Calculated properties

When GaSb with a Sr0.6B0.4O0.73N0.31 overlayer is calculated with r2SCAN meta-GGA (remark: a learned potential made the glass; this method failed its lab check), the density of the dielectric is 3.552 g cm⁻³ and the electronic dielectric constant of the gate insulator is 3.006.
When the cubic LaNi2(100)/hexagonal MnAs(10-10) interface is calculated with r²SCAN+rVV10, the work of separation W_sep is 2.48 J/m², the minimum distance across the interface d_min is 2.25 Å and the work function difference (LaNi2 minus MnAs) is -1.46 eV.
When P42/mnm RuIn3(101) on F-43m CdS(110) is calculated with r²SCAN+rVV10, the work of separation W_sep is 1.32 J/m², the minimum distance across the interface d_min is 2.51 Å and the interface dipole potential step ΔV is -0.29 eV.
When largely disordered AlPt in contact with Al2O3, with 4.5 O/nm² at the interface is calculated with r2SCAN meta-GGA (remark: a learned potential made the glass; this method failed its lab check), the effective metal work function is 4.664 eV.
We ran r²SCAN+rVV10 with HSE06 band edges on an orthorhombic CsO(011)/hexagonal BaAgSb(0001) junction and found that its VBO (CsO relative to BaAgSb) is -2.05 eV and its CBO (CsO relative to BaAgSb) is 0.82 eV.
We ran r²SCAN+rVV10 on monolayer MoSSe (Se side down)/PtTe and found that its unrelaxed W_sep is 0.338 J/m², its equilibrium interlayer distance deq is 3.461 Å, its contact work function is 4.775 eV and its change in E_vac after adding the 2D layer is 0.769 eV.
When the hexagonal Zn(0001)/tetragonal Cu2ZnSiTe4(110) interface is calculated with r²SCAN+rVV10 (remark: this method failed a lab check: work of separation), the work of separation W_sep is 0.61 J/m².
We ran r²SCAN+rVV10 with HSE06 band edges on a cubic AlP(110)/cubic GaAs(110) junction and found that its VBO (AlP relative to GaAs) is -1.29 eV.
When the trigonal Sc2C(10-10)/anti-K2NiF4-type Ca4Bi2O(001) interface is calculated with r²SCAN+rVV10, the minimum distance across the interface d_min is 2.61 Å and the interface dipole potential step ΔV is -0.01 eV.
When a tetragonal Mo2B(101)/orthorhombic AlGaN2(100) [wurtzite (11-20)] Schottky contact is calculated with r²SCAN+rVV10 with HSE06 band edges (remark: this method failed a lab check: a barrier's change between two metals on one substrate), the Schottky barrier to the conduction band is 1.59 eV and the Schottky barrier to the valence band is 2.80 eV.
When the hexagonal AuSn(0001)/cubic AlP(110) interface is calculated with r²SCAN+rVV10, the minimum distance across the interface d_min is 2.41 Å and the interface dipole potential step ΔV is -0.57 eV.
We ran r2SCAN meta-GGA on Cr3Mo on amorphous ZrO2 (remark: a learned potential made the glass; this method failed a lab check: effective work function on HfO₂) and found that its effective metal work function is 4.082 eV.
We ran r²SCAN+rVV10 on Fm-3m La(111) on P63/mmc WS2(0001) and found that its minimum distance across the interface d_min is 2.97 Å and its interface dipole potential step ΔV is -1.06 eV.
We ran r²SCAN+rVV10 on Pm-3m LaPd3(100) on F-43m AlP(110) and found that its minimum distance across the interface d_min is 2.29 Å and its interface dipole potential step ΔV is -0.15 eV.
We ran HSE06 hybrid DFT on a tetragonal InGaP2(100) [zincblende (110)]/tetragonal CuInSe2(110) junction (remark: not checked against measurements) and found that its VBO (InGaP2 relative to CuInSe2) is -0.21 eV and its CBO (InGaP2 relative to CuInSe2) is 0.85 eV.
We ran HSE06+SOC on Ga0.6875Al0.3125As/In0.125Al0.625Ga0.25P, coherently strained to (001)-oriented In0.3125Ga0.6875P and found that its CBO (In0.125Al0.625Ga0.25P relative to Ga0.6875Al0.3125As) is -0.395 eV, its VBO (Ga0.6875Al0.3125As relative to In0.125Al0.625Ga0.25P) is 0.684 eV, its calculated bandgap of Ga0.6875Al0.3125As is 1.784 eV and its calculated bandgap of In0.125Al0.625Ga0.25P is 2.073 eV.
When the H-terminated diamond(110)/RuO2 interface is calculated with r2SCAN meta-GGA, the interface energy per unit area is 0.80 J/m².
When P63/mmc Ti2GaN(10-11) on Fm-3m ScSb(100) is calculated with r²SCAN+rVV10, the work of separation W_sep is 1.65 J/m², the minimum distance across the interface d_min is 2.61 Å and the work function difference (Ti2GaN minus ScSb) is -0.33 eV.
When P63mc ZnO(0001)A on Fm-3m CeO2(111) is calculated with r²SCAN+rVV10, the work of separation W_sep is 1.34 J/m², the minimum distance across the interface d_min is 1.99 Å and the interface dipole potential step ΔV is 0.46 eV.
When V(110) bonded to CaO(110) is calculated with r²SCAN+rVV10 (remark: this method failed a lab check: a work of adhesion's change between two substrates), the work of separation W_sep is 2.47 J/m², the min(W_sep, 2γ_metal) is 2.47 J/m² and the Young contact angle θY is 99 degrees.
When monolayer PtTe2 on ZrSiS is calculated with r²SCAN+rVV10 with HSE06 band edges (remark: this method failed a lab check: a barrier's change between two contacts, against spectra), the Schottky barrier to the conduction band is 0.851 eV and the Schottky barrier to the valence band is -0.20 eV.
When a tetragonal MgF2(100)/rhombohedral LaAlO3(11-20) junction is calculated with r²SCAN+rVV10 with HSE06 band edges, the VBO (MgF2 relative to LaAlO3) is -3.19 eV and the CBO (MgF2 relative to LaAlO3) is 1.20 eV.
We ran r²SCAN+rVV10 on Al(111) bonded to IrSi(011) and found that its interlayer distance at the interface is 1.83 Å.
We ran r²SCAN+rVV10 on the face-centered cubic Pd(110)/orthorhombic InS(100) interface (remark: this method failed a lab check: work of separation) and found that its work of separation W_sep is 2.42 J/m².